DFT (PBE) predicts that Fe incorporated on the Co sublattice (Fe_{Co}) in rhombohedral PtCoO2 (#166) (-2.25% biaxial strain in the (0001) plane (indexed on the ordered cell), 14.3% Fe doping) has an a of 2.788 Å, a c of 18.15 Å, a mean distance between the dopant and its 6 nearest neighbours of 1.900 Å and a lattice volume change on a per-atom basis of 0.235 %.